Ag₂Cu₂TiSe₄ in I4̄2m by vdW-DF-C09 (remark: doubtful: it includes the strain energy of another functional's geometry) -> ΔHf -0.3 eV/atom
TiRu₂ in Cmcm by OFR2 (remark: doubtful: it includes the strain energy of another functional's geometry) -> ΔHf -0.2 eV/atom
In₅PBi₂Sb₂ in R3m by LDA -> ΔHf 0.0 eV/atom
Hf₂V₃NbN₆ in P6̄m2 by HSE06 (remark: doubtful: it includes the strain energy of another functional's geometry) -> ΔHf -1.2 eV/atom
Cd3S2Te in P3m1 by r²SCAN-L -> ΔHf -0.7 eV/atom
MgYAu2 in P63/mmc by PBEsol -> ΔHf -0.8 eV/atom
FeCo2PdN in P4/mmm by SevenNet-0 (machine-learned potential) -> ΔHf -0.1 eV/atom
PtSTe in F4̄3m by LDA (remark: doubtful: it includes the strain energy of another functional's geometry) -> ΔHf -0.4 eV/atom
Sc₃PTe₂ in I4/mmm by HSE06 -> ΔHf -1.4 eV/atom
LaYAg₂ in Amm2 by HSE06 (remark: doubtful: it includes the strain energy of another functional's geometry) -> ΔHf -0.3 eV/atom
ZrTa2W in P4/mmm by HSE06 (remark: doubtful: it includes the strain energy of another functional's geometry) -> ΔHf 0.1 eV/atom
YTiP2 in R-3m by r2SCAN -> ΔHf -1.5 eV/atom